Calculated properties

Ni1 O6 Ta1 Ti1 (space group P42nm, no. 102); r²SCAN+U and HSE06; high-frequency relative permittivity: 6.16; ionic contribution to the dielectric constant: 24.7; n: 2.48; n_max − n_min: 0.373; reflectance R (hν < Eg): 0.181; electronic polarizability volume: 14.4 Å³ per formula unit
Ge3 O9 Sb2 (space group P63/m, no. 176); r²SCAN+rVV10 and r²SCAN; Raman shift Δν̃ of the most intense peak: 189 cm⁻¹; percent of the area under the Raman spectrum due to the strongest band: 22; Raman scattering efficiency S of the strongest mode: 320 ×10⁻⁹ per cm per sr; Raman efficiency summed over all modes: 1400 ×10⁻⁹ per cm per sr; average electronic permittivity εel: 3.55
Ba3 O6 Te1 (space group P21/c, no. 14); r²SCAN; ν of the strongest IR band: 376 cm⁻¹; integrated intensity of the strongest infrared absorption band: 834 km/mol; summed IR intensity ΣI_IR: 6956 km/mol; maximum polar-mode LO frequency ωLO: 682 cm⁻¹
4H-BaRuO3 (space group P63/mmc); r²SCAN; Ba-projected ⟨ωph⟩: 94 cm⁻¹; Ru-projected ⟨ωph⟩: 231 cm⁻¹; O-projected ⟨ωph⟩: 382 cm⁻¹
S4 Sn3 Sr1 (space group Pm, no. 6); r²SCAN+rVV10 and r²SCAN; elastic stiffness C11: 58.2 GPa; elastic stiffness C12: 40.4 GPa; elastic stiffness C13: 18.0 GPa; elastic stiffness C22: 86.7 GPa; elastic stiffness C23: 19.7 GPa; elastic stiffness C33: 84.3 GPa
Ca1 F6 Zn2 (space group P-31m, no. 162), p-type conduction; r²SCAN+SOC (remark: The holes are so heavy that they may hop rather than move in bands, which the calculation assumes); Seebeck coefficient at 300 K and a carrier concentration of 1e+18 cm⁻³: 779 uV/K; Seebeck coefficient at 300 K and a carrier concentration of 1e+19 cm⁻³: 581 uV/K; Seebeck coefficient at 300 K and a carrier concentration of 1e+20 cm⁻³: 383 uV/K; Seebeck coefficient at 300 K and a carrier concentration of 1e+21 cm⁻³: 192 uV/K
Ba1 F5 Ti1 (space group C2/c, no. 15); r²SCAN+U (remark: without LO-TO splitting); highest-frequency Γ mode without LO–TO splitting: 569 cm⁻¹
C3 Cr2 Y2 (space group C2/m, no. 12); r²SCAN (remark: without LO-TO splitting); highest-frequency Γ mode without LO–TO splitting: 653 cm⁻¹
Sr3P4 (space group Fdd2), holes; HSE06+SOC; highest power factor normalised by the relaxation time at 300 K: 18 ×10¹⁰ W/(m K² s); highest power factor normalised by the relaxation time at 600 K: 26 ×10¹⁰ W/(m K² s); highest power factor normalised by the relaxation time at 900 K: 30 ×10¹⁰ W/(m K² s)
NiScGaO4 (space group Imma); HSE; high-frequency relative permittivity: 3.99; n: 2.00; n_max − n_min: 0.038; reflectance R (hν < Eg): 0.111; electronic polarizability volume: 9.02 Å³ per formula unit
Al2 S1 Si1 (space group I-42d, no. 122), 600 K; r²SCAN; a-axis lattice thermal conductivity: 11 W/m·K; phonon thermal conductivity along b: 11 W/m·K; κ_lat (c axis): 10 W/m·K
La2Hf2O5Te2 (space group I4/mmm), at 600 K; r²SCAN+rVV10; single-grain lattice thermal conductivity κl (a axis, 100 nm grain): 3.6 W/m·K; phonon thermal conductivity in the b direction inside one 100 nm grain: 3.6 W/m·K; intragrain lattice thermal conductivity along c for a grain size of 100 nm: 0.85 W/m·K
As1 Li2 Ni3 O8 (space group R-3, no. 148), 600 K; r²SCAN+U; κL: 9.6 W/m·K; lattice thermal conductivity without isotope scattering: 9.7 W/m·K; lattice thermal conductivity at a grain size of 100 nm: 6.7 W/m·K; lattice thermal diffusivity (D_lat): 2.4 mm²/s; volumetric heat capacity at constant volume: 3.93 MJ/(m³ K); heat-capacity-weighted anharmonic linewidth (% of frequency): 1.7
C2 N1 Ti3 (space group Immm, no. 71); r²SCAN; critical temperature for superconductivity with Coulomb parameter μ* = 0.10: 1.4 K; critical temperature for superconductivity with Coulomb parameter μ* = 0.16: 0.14 K
Au1 Cs1 Te1 (space group Pmma, no. 51), 300 K; r²SCAN+rVV10; median speed of heat-carrying phonons along the lowest-κ direction: 0.75 km s⁻¹; median lifetime of heat-carrying phonons along the direction of lowest thermal conductivity: 7.7 ps
Ca1 O6 Sr2 W1 (space group I4/m, no. 87), p-type conduction; r²SCAN+SOC; highest power factor normalised by the relaxation time at 300 K: 26 ×10¹⁰ W/(m K² s); highest power factor normalised by the relaxation time at 600 K: 30 ×10¹⁰ W/(m K² s); highest power factor normalised by the relaxation time at 900 K: 33 ×10¹⁰ W/(m K² s)